Simulation summary

| crystal | theory | remark | thermochemical threshold energy at 0 K [eV] |
|---|---|---|---|
| the gas-phase dissociative ionization e⁻ + HfClBr3 → HfClBr2 + Br⁺ + 2 e⁻ | ωB97M-V//ωB97X-D3(BJ) | not checked against measurements | 16.15 |